Simulation summary

Formula, Theory, Remark, Reaction threshold energy from thermochemistry at 0 K [eV]
"dissociative electron ionisation of an isolated InCl₃(OH₂) molecule into InCl₂(OH₂)⁺, atomic chlorine and 2 outgoing electrons", r2SCAN-D4//ωB97X-D3(BJ), not checked against measurements, 11.15
gas-phase dissociative electron attachment e⁻ + SiH3(nBu) → SiH3 + nBu⁻, PBE0-D3(BJ)//ωB97X-D3(BJ), not checked against measurements, 3.62